{"formula": "BaGd2ZnO5", "sg": "Pnma", "xc": "revPBE", "spin moment of Gd [μB]": 6.81}
{"formula": "huntite-type GdFe3(BO3)4", "xc": "PBE", "spin moment of Gd [μB]": 6.82, "spin moment of Fe [μB]": 3.79}
{"formula": "Gd5Si3", "sg": "P6_3/mcm, #193", "xc": "PBE0", "spin moment of Gd [μB]": 7.31}
{"formula": "GdRh2Si2", "sg": "I4/mmm, #139", "xc": "RPBE", "spin moment of Gd [μB]": 7.02}
{"formula": "GdPd", "sg": "Cmcm, #63", "xc": "BLYP", "spin moment of Gd [μB]": 6.94}
{"formula": "CsGdHgSe3", "sg": "Cmcm, #63", "xc": "vdW-DF3-opt2", "spin moment of Gd [μB]": 6.89}
{"formula": "GdAgGe", "sg": "P-62m", "xc": "HSE06", "spin moment of Gd [μB]": 7.11}
{"formula": "K3GdF6", "sg": "P2_1/c, #14", "xc": "r²SCAN0", "spin moment of Gd [μB]": 6.87}
{"formula": "Gd3Ga5O12", "sg": "Ia-3d", "xc": "r2SCAN", "spin moment of Gd [μB]": 6.89}
{"formula": "GdCd4O(BO3)3", "sg": "Cm, #8", "xc": "r2SCAN", "spin moment of Gd [μB]": 6.66}
{"formula": "GdAg2", "sg": "I4/mmm, #139", "xc": "r²SCANh", "spin moment of Gd [μB]": 7.16}
{"formula": "Ba2GdInSe5", "sg": "Cmc2_1, #36", "xc": "B3LYP", "spin moment of Gd [μB]": 6.99}